Calculated properties

PET-MAD-S 1.6 (machine-learned potential) predicts that Y2Pt [Pnma] (+2% biaxial strain in the (100) plane, other dimensions held) has an E_strain of 9.480 meV atom⁻¹ and a mean in-plane stress σ_∥ (positive = tensile) of 2.884 GPa.